Computed values

Task: estimate the r2SCAN+SOC result for CaPt3Si (No. 107).
Answer: mean density of states in a window of roughly ±0.2 eV centred on E_F 0.237 states/eV per atom

Q: What does PET-MAD-S 1.6 (machine-learned potential) give for a tin dopant on a bismuth site (site 3 of 4) in MgBi4O8 (No. 1) (substituted fraction x = 1/8)?
A: The substitution energy is -2.0 eV.

Task: estimate the EAM (force field) result for Ni2Fe2Co2Pd (No. 6).
Answer: S-wave velocity of the polycrystalline material 2.355 km/s and Debye temperature Θ_D from the average sound velocity 346.3 K

Task: estimate the mBJ result for GeSi3 (No. 63) (+2.4% biaxial strain in the (010) plane).
Answer: calculated largest energy gap near the Fermi level 0.821 eV and calculated energy separation between the highest filled and lowest empty states 0.821 eV

Q: What does DD-r2SCANH give for CaYPTe (No. 160)?
A: The calculated energy band gap is 1.3 eV.

Task: estimate the DFT-LDA result for In2Al5GaSe4S4 (No. 8) (remark: doubtful).
Answer: conduction-band effective mass 0.50 m_e

Task: estimate the GGA-PBEsol result for a neutral vacant selenium site (site 8 of 8) in Cd7ZnSe8 (No. 8) (vs. pure elements, 32 atoms/cell).
Answer: formation energy 2.6 eV

Task: estimate the GGA-PBEsol result for a FeCo4Ni8(100) slab (No. 12) (11.6 Å thin film).
Answer: mean density of states in a window of roughly ±0.2 eV centred on E_F 1.190 states/eV per atom, spin polarisation of the electronic states near the Fermi level -75.81 % and largest atomic spin magnetic moment 2.658 Bohr magnetons

Q: What does WC give for a HfO2(110) slab (No. 12) (8.9 Å thin film) (remark: doubtful: it includes the strain energy of another functional's geometry)?
A: The specific surface energy is 0.9 J/m^2.

Task: estimate the r²SCAN result for SrCa2Zn2 (No. 139).
Answer: ΔH_f -0.1 eV/atom

Q: What does r2SCAN+D3(BJ) give for 4Hb-TaS2 (P63/mmc)?
A: The mean density of states in a window of roughly ±0.4 eV centred on E_F is 0.512 states/eV per atom.

Q: What does HSE give for a neutral interstitial nitrogen atom in Fe2CoGa (No. 123) (32 atoms/cell)?
A: The total magnetization of the cell is 59.7 Bohr magnetons and the largest atomic spin magnetic moment is 3.086 Bohr magnetons.

Task: estimate the PBEsol+DMFT result for Fe13SnGe2 (No. 123).
Answer: largest persistent d-electron local moment in the paramagnet 2.454 Bohr magnetons and largest instantaneous d-shell magnetic moment 2.670 Bohr magnetons

Q: What does GGA-PBEsol give for the (100) surface of V2CoNi2Si4 (I4mm) (7.5 Å film)?
A: The magnetic moment per atom is 0.1 μB/atom.

Q: What does r²SCAN give for a (101)-cut slab of Ru2PtAl3 (approx. thickness: 11 Å, orientation: {310} (parent cubic basis))?
A: The mean density of states in a window of roughly ±0.2 eV centred on E_F is 0.457 states/eV per atom.

Task: estimate the DFT-LDA result for a Pd6SiSb2(10-10) slab (No. 189) (6.0 Å thin film) (remark: doubtful: it includes the strain energy of another functional's geometry).
Answer: specific surface energy 1.3 J/m^2

Q: What does r²SCAN give for La2PtSi (P21/m)?
A: The bulk modulus K is 69 GPa.

Task: estimate the rev-vdW-DF2 result for W substituting for Ti in epsilon-Ti2N (P42/mnm) (1 in 16).
Answer: mean density of states in a window of roughly ±0.4 eV centred on E_F 0.513 states/eV per atom

Q: What does r²SCAN give for a LaLuO3(11-20) slab (No. 156) (3.7 Å thin film)?
A: The IP is 4.7 eV.

Task: estimate the GGA-PBEsol result for a hafnium dopant on a zirconium site in ZrS (No. 129) (substituted fraction x = 1/16).
Answer: substitution energy 0.5 eV

Q: What does r²SCAN give for Ta2NbWC4 (No. 99)?
A: The mean atomic volume is 11 Å^3/atom.

Q: What does HSE give for a cadmium dopant on a scandium site in B2 ScAu (substituted fraction x = 1/16)?
A: The substitution energy is 0.8 eV.

Q: What does AM05 give for an iodine dopant on a selenium site in a sheet of PtSSe (substituted fraction x = 1/12) (remark: doubtful: it includes the strain energy of another functional's geometry)?
A: The substitution energy is 1.1 eV.

Q: What does MS1 give for Lu substituting for Sc (9-fold site) in Sc6Ru5Sn (C2/m) (1 in 12) (remark: doubtful: it includes the strain energy of another functional's geometry)?
A: The substitution energy is 0.4 eV.

Q: What does HSE give for the (110) surface of CoNi2B (Cmcm) (10.3 Å film)?
A: The magnetic moment per atom is 0.6 μB/atom.

Q: What does r²SCAN give for a neutral hafnium-on-nickel antisite defect (14-fold site) in HfNi3Ge2 (No. 194) (vs. pure elements, 36 atoms/cell)?
A: The formation energy is 0.5 eV.

Task: estimate the r²SCAN result for ZrPdSn (No. 194).
Answer: mean density of states in a window of roughly ±0.2 eV centred on E_F 0.674 states/eV per atom

Task: estimate the SevenNet-l3i5 (machine-learned potential) result for SmNi2Sb2 (No. 129) (remark: not the ground state).
Answer: mean atomic volume 20 Å^3/atom

Q: What does HSE give for an Au5Cu4Ge(110) slab (No. 123) (8.8 Å thin film)?
A: The calculated energy band gap is 0.0 eV.

Task: estimate the HSE result for a neutral Mg-on-La antisite (next to 12 La) in MgLa7 (Fm-3m) (32-atom cell, Mg-rich) (remark: doubtful: it includes the strain energy of another functional's geometry).
Answer: formation energy -0.1 eV

Task: estimate the v2-sregTM result for a (100)-cut slab of Sc5HfN4 (≈13-Å-thick layer, indices in the ordered crystal's lattice basis).
Answer: mean density of states in a window of roughly ±0.2 eV centred on E_F 0.459 states/eV per atom

Task: estimate the r²SCAN result for the (10-10) surface of Sc3IrGa2Al3 (P-62m) (5.7 Å film).
Answer: specific surface energy 1.8 J/m^2